crystal  symmetry  system  method  result
YScO3  Pnma, orthorhombic  -  DFT (r2SCAN)  energy at which optical absorption first reaches 10 per micrometre 5.442 eV; reflectance at 589 nm 12.90 %; n at 589 nm 2.121; extinction coefficient k at 589 nm 0.000; n at 193 nm 2.855
Pb3SeTe2  Cmmm, orthorhombic  under an applied pressure of 4 GPa  DFT (PBEsol)  volume per atom 26.6 Å³ per atom
HfIrSb  P4/nmm  -  DFT (PBEsol)  energy relative to the F-43m ordering 322.8 meV per atom
CsKNa2Mg4P4  I4mm, tetragonal  -  PBE0  theoretical bandgap 2.55 eV
TiTaRh5Pt  Pmm2, orthorhombic  -  PET-OMat-S (machine-learned potential)  Hill shear modulus 144.1 GPa; polycrystalline Young's modulus (Hill) 359.4 GPa; Hill-averaged Poisson ratio 0.247; polycrystalline longitudinal sound velocity 5.681 km s⁻¹; shear sound speed (polycrystalline) 3.294 km s⁻¹; Debye temperature from elastic constants 444.6 K
Ag3NbS3Te  R3m, rhombohedral  -  HSE12s  theoretical direct band gap 2.716 eV
CdGaPSe  R3m  -  DFT (r2SCAN)  Debye temperature from elastic constants 288.9 K
Y6AsP4Bi  C2/m  +1.6% uniaxial strain along [001]  hybrid DFT (HSE06)  DOS within ~0.4 eV of EF 0.079 states/eV per atom